According to transition-state theory on HSE06-D3(BJ)//r2SCAN+rVV10, bis(ethylcyclopentadienyl)ruthenium adsorbed on a full inhibitor layer of (diethylamino)trimethylsilane (bound by SiMe3(NEt2) + H* → SiC3H9* + C4H11N; 2.8 per nm²) on amorphous SiO<sub>2</sub> with 4.1 OH/nm² (cell footprint 1.45 nm², gas pressure set to 10 Pa) (remark: not checked against measurements; one patch of a glass that a learned potential made; the slab has a lower form; with estimated vibrations) has a log10 of the equilibrium fractional coverage of the molecular (non-dissociated) precursor state at 250 °C, ignoring its reactions of -9.0.